With rev-vdW-DF2, we obtain for monoclinic ordered GaTe₀.₂₅Se₀.₃₇₅S₀.₃₇₅ (Cm) an atomic volume of 25.3 Å³ per atom.

With PBE, we obtain for monoclinic Zn₂SO₄ (P2/c) a formation energy per atom of -1.14 eV per atom.

With PBE, we obtain for SrPbTi2O6 (P4/mmm) (+0.75% biaxial strain in the (001) plane) (remark: doubtful) a hole eff. mass (directional harmonic avg.) of 1.567 m_0.

Calculations on hexagonal TaAs (P6₃mc) with PBE yield an atomic volume of 20.5 Å³ per atom.